| formula | space group | system | method | remark | result |
|---|---|---|---|---|---|
| (11-20)-oriented rhombohedral La2NiZnO6 surface | R-3 | 5.5 Å thick film | hybrid DFT (HSE06) | - | ionization potential (IP) 7.20 eV |
| Ta4AuSiC2 | P-6m2 | Cu substituting for Au, 1 in 4 | hybrid DFT (HSE06) | - | substitutional energy 0.78 eV |
| monoclinic Zr2Pt2Te3Se5 | Pm | - | vdW-DF-cx | doubtful: it includes the strain energy of another functional's geometry | ΔEf -0.77 eV per atom |
| hexagonal PdAuO2 | P6_3/mmc | neutral Pd vacancy (VPd), relative to the pure elements, supercell of 32 atoms | DFT (r2SCAN) | - | formation energy E_f 0.57 eV |